DFT results

Task: estimate the RPBE + harmonic transition-state theory on rescaled rev-vdW-DF2 geometries and vibrations result for inward diffusion of N at the Rh(111) surface (1.8 N atoms/nm², from its most stable site up to 2.15 Å deep to that 2.15 to 4.3 Å deep).
Answer: log₁₀ rate constant (s⁻¹) at 200 °C -13.0, log₁₀ rate constant (s⁻¹) at 300 °C -8.4 and log₁₀ rate constant (s⁻¹) at 400 °C -5.2

Q: What does transition-state theory on ωB97M-V//PBE0-D3(BJ) with Lindemann falloff give for the gas-phase reaction AlH(CH3)2 → Al(CH2)(CH3) + H2 (remark: this method missed its lab check on main-group rates)?
A: The log10 k(T, p) in s⁻¹ for T = 300 °C, p = 100 Pa, bath gas N2 is -14.2.